{"compound": "α-cristobalite SiO2(101) with 4.9 single silanols per nm²", "system": "etch step (*O)3SiBr + HF(g) + H2O(g) → (*O)2SiBrF + *OH + H2O(g) (HF breaking the Si-O back bond, with H2O as the proton's relay), 1.63 nm² cell", "method": "RPBE//r²SCAN+rVV10", "remark": "r2SCAN+rVV10 missed its lab check on barriers", "barrier height relative to the separated reactants [eV]": 1.03}
{"compound": "amorphous As2Se3 network", "system": "reaction As-As + H2 → As-H + H-As of one molecule with one As-As bond, at one 2.54 Å bond picked for a low product, with the attacked As bonded to 2 Se and 1 As, and the leaving As to 2 Se and 1 As at angles of 84° and 114° to the bond", "method": "rev-vdW-DF2 on r²SCAN+rVV10 geometries", "remark": "barely checked against measurements; a learned potential made the glass; probably about 0.2 eV too low, to judge by coupled cluster on molecules; a higher saddle may lie on the way", "energy of the transition state with respect to the separated reactants (free molecule and glass) [eV]": 1.62, "barrier height from the molecule's lowest-energy configuration adjacent to the bond [eV]": 1.58}
{"compound": "Si30B8O72 glass (a borosilicate with cation ratio B:Si = 4:15)", "system": "reaction B-O + H2 → B-H + H-O of one molecule with one B-O bond, 3 typical bonds, averaged", "method": "PBE0-D3(BJ) on r²SCAN+rVV10 geometries", "remark": "barely checked against measurements; the glass is a bond-switching model; probably about 0.2 eV too low, to judge by coupled cluster on molecules; at some sites the attacked bond doesn't fully break", "energy of the transition state with respect to the separated reactants (free molecule and glass) [eV]": 2.00, "barrier height from the molecule's lowest-energy configuration adjacent to the bond [eV]": 1.90}
{"compound": "amorphous SnO2 network", "system": "reaction Sn-O + H2 → Sn-H + H-O of one molecule with one Sn-O bond, minimum from a search over such bonds", "method": "r²SCAN on r²SCAN+rVV10 geometries", "remark": "barely checked against measurements; a learned potential made the glass; probably about 0.2 eV too low, to judge by coupled cluster on molecules; the search is unsure in glasses with a metal; reducing the cations instead may be far more favourable; the attacked bond doesn't fully break; the H passes by way of another atom", "energy of the transition state with respect to the separated reactants (free molecule and glass) [eV]": 0.60}
{"compound": "a-SiBCN (8 at.% H, Si28B24N54C8H10 supercell)", "system": "reaction B-N + HBr → B-Br + H-N of one molecule with one B-N bond, scission of a representative 1.43 Å B–N bond, attacked B attached to 2 N and 1 C, leaving-group N to 2 B and 1 Si at 107° and 120° relative to the scissile bond", "method": "r²SCAN+rVV10", "remark": "barely checked against measurements; the glass is a bond-switching model; this glass's gap and easiest reactions may be those of defects; probably about 0.2 eV too low, to judge by coupled cluster on molecules; the highest of 2 saddles; the attacked bond doesn't fully break", "energy of the transition state with respect to the separated reactants (free molecule and glass) [eV]": 2.23, "barrier height from the molecule's lowest-energy configuration adjacent to the bond [eV]": 2.99}
{"compound": "SiOₓ glass (x = 1.75, simulated as Si40O70)", "system": "reaction Si-Si + NH3 → Si-NH2 + H-Si of one molecule with one Si-Si bond, representative site, bond length 2.35 Å, first shell of attacked Si: 3 O + 1 Si, first shell of leaving Si: 3 O + 1 Si at 102°, 103°, 132° to the bond", "method": "rev-vdW-DF2 on r²SCAN+rVV10 geometries", "remark": "barely checked against measurements; the glass is a bond-switching model; other bonds change too; probably about 0.2 eV too low, to judge by coupled cluster on molecules", "energy of the transition state with respect to the separated reactants (free molecule and glass) [eV]": 2.40, "barrier height from the molecule's lowest-energy configuration adjacent to the bond [eV]": 2.89}
{"compound": "hydroxylated monoclinic HfO2(-111) with 2.3 terminal and 2.3 bridging OH/nm²", "system": "reaction O-H* + WCl5 → O-WCl4* + HCl (first ligand exchange), 1.31 nm² surface cell", "method": "rev-vdW-DF2//r²SCAN+rVV10", "remark": "r2SCAN+rVV10 missed its lab check on barriers; a higher saddle may lie on the way", "transition state energy with respect to the isolated reactants [eV]": -1.42, "activation energy of the reverse reaction starting from the adsorbed products [eV]": 1.13}
{"compound": "amorphous Si2N2O with 1.7 NH2, 3.4 OH and 3.4 NH per nm²", "system": "etch step (*NH)(*O)SiF2 + HF(g) + HF(g) → (*NH)SiF3 + *OH + HF(g) (HF breaking the Si-O back bond, with a second HF as the proton's relay; once the site has reacted with 1 HF), at the Si that starts bonded to F at 1.58, F at 1.60, O at 1.62 and N at 1.68 Å, whose 1.62 Å bond breaks, 1.18 nm² cell", "method": "r²SCAN+rVV10", "remark": "this method missed its lab check on barriers; a higher saddle may lie on the way; its edge-sharing tetrahedra may be unusually reactive; one patch of a glass that a learned potential made; one site of one small amorphous model; the saddle covers only a later part of the step; the surface is metastable, as it has a lower form", "barrier height relative to the separated reactants [eV]": 0.19}
{"compound": "Si(111) with one F bonded to every outermost Si atom", "system": "etch step (*Si)3Si• + PF5(g) → (*Si)3SiF + PF4(g) (the dangling bond taking F from PF5), 1.15 nm² surface cell", "method": "RPBE//r²SCAN+rVV10", "remark": "r2SCAN+rVV10 missed its lab check on barriers; a structure isn't fully relaxed; semilocal DFT tends to lower or remove radicals' barriers", "TS energy relative to separated reactants [eV]": 1.32}
{"compound": "fluorosilicate glass (SiOF) with 7 atomic percent fluorine (model composition Si36F8O68)", "system": "reaction Si-O + H2S → Si-SH + H-O of one molecule with one Si-O bond, 3 typical bonds, averaged", "method": "r²SCAN+rVV10", "remark": "barely checked against measurements; the glass is a bond-switching model; probably about 0.2 eV too low, to judge by coupled cluster on molecules; at some sites the attacked bond doesn't fully break", "energy of the transition state with respect to the separated reactants (free molecule and glass) [eV]": 2.11, "barrier height from the molecule's lowest-energy configuration adjacent to the bond [eV]": 2.33}